Calculations on the interface between Tm and Ga₂AsSb (110) with DFT-r2SCAN yield an interface energy E_int of -3.14 J/m^2.
Calculations on monolayer phosphorene on Ta(110) with r²SCAN+rVV10 (remark: the sheet didn't stay whole) yield a work per unit area to rigidly separate the interface of 5.31 J/m^2, a vertical separation dz at the interface of 1.75 Å, a contact work function of 4.99 eV and an E_vac(with sheet) − E_vac(without sheet) of -1.15 eV.